With DFT (r2SCAN), we obtain for Ir16NiPt (C2/m) a density of states within about 0.4 eV of the Fermi level of 0.999 states/eV per atom and an energy of mixing from Ir8Pt and Ir8Ni in the I4/mmm structure of 0.386 meV/atom.

With hybrid DFT (HSE06), we obtain for a neutral Sc-site vacancy (V_Sc) in MgYSc2Cu4 (R-3m) (32-atom cell) a density of states within about 0.4 eV of the Fermi level of 0.536 states/eV per atom.

Calculations on Co at the Ru position (Co_Ru) in RuI3 (P63/mcm) (1 in 6) with DFT (r2SCAN) (remark: doubtful: the cells may be in different spin or electronic states, so their differences needn't come from the stated change) yield a density of states within about 0.4 eV of the Fermi level of 0.580 states/eV per atom.

Calculations on a neutral Ag-on-P antisite (3-fold site) in Ca3Ag2Zn2P4 (P-3m1) (33-atom cell) with hybrid DFT (HSE06) yield a density of states within about 0.4 eV of the Fermi level of 0.186 states/eV per atom.